Formula; Space group; Functional; Remark; C adsorption energy (RPBE) [eV]
chalcopyrite MgSiAs2; I-42d; RPBE; -; 3.04
Ga4CdSb4Se(11-20) surface; #160; RPBE; relaxed again to a volume 9% larger than its try's; 4.34